DFT results

We ran EAM (force field) on PtPd2 in Cmcm (-4.5% uniaxial strain along [001], other dimensions held) (remark: without LO-TO splitting) and found that its highest zone-center phonon frequency is 232 cm⁻¹.
We ran HSE06 on WTaSe$_2$Te$_2$ in P3m1, trigonal (remark: doubtful: it includes the strain energy of another functional's geometry) and found that its formation energy is -0.49 eV per atom.